Calculated properties

r²SCAN predicts that H interstitial near the interface between HfO2 and In-terminated InP(001) (4.5 Å into the InP from interface 2, the lower cation-terminated (001) face of InP against HfO2, bonded to 1 H at charge +1, bonded to 1 In at charge -1) (remark: one site in one model; a metastable level in HSE06; its depth differs with its charge; the same calculation in HSE06 missed its lab check) has a (0/-1) charge transition level above the VBM of InP of 0.65 eV.